Formula & Space group & Method & Density of states within about 0.2 eV of the Fermi level [states/eV per atom] & Mean Fermi velocity [10⁵ m/s] & Spin polarisation near the Fermi level [%] & Largest spin moment on one atom [μB] \\
\hline
tetragonal Fe$_2$IrAl & P4/mmm & PBEsol & 1.138 & 2.139 & 4.01 & 1.936 \\